DFT results

r²SCAN predicts that GdNi4B (P6/mmm) has a shear modulus of 82 GPa and a Young's modulus of 212 GPa.

r²SCAN gives EuZn2P2 (P-3m1) a shear modulus of 47.1 GPa and a Young's modulus of 116 GPa.

r²SCAN predicts that LaLu3IrAu3 (Pm) has a shear modulus of 28 GPa and a Young's modulus of 75 GPa.

r²SCAN predicts that Y3PS3 (R3c) has a shear modulus of 40 GPa and a Young's modulus of 102 GPa.

r²SCAN gives PaPtSi (I41md) a shear modulus of 52.3 GPa and a Young's modulus of 142 GPa.

r2SCAN+rVV10 gives Ba2BiNbN2 (P2_1/m) a shear modulus of 26 GPa and a Young's modulus of 64 GPa.

r2SCAN+rVV10 gives Tl2BaCr2O8 (R-3m) a shear modulus of 14 GPa and a Young's modulus of 39 GPa.

r²SCAN predicts that KLaSiS4 (P2_1) has a shear modulus of 13 GPa and a Young's modulus of 33 GPa.

r²SCAN gives LiGdTe2 (R-3m) a shear modulus of 19.3 GPa and a Young's modulus of 49 GPa.

GGA-PBE gives NiB (nickel monoboride) (P6_3/mmc) a shear modulus of 71 GPa and a Young's modulus of 195 GPa.

r2SCAN+rVV10 predicts that TlBiTe2 (thallium bismuth telluride) (R-3m) (nonmagnetic calculation) has a shear modulus of 20 GPa and a Young's modulus of 51 GPa.

r2SCAN+rVV10 gives BaTi(BO3)2 (barium titanium borate) (P6_3/m) (nonmagnetic calculation) a shear modulus of 30 GPa and a Young's modulus of 82 GPa.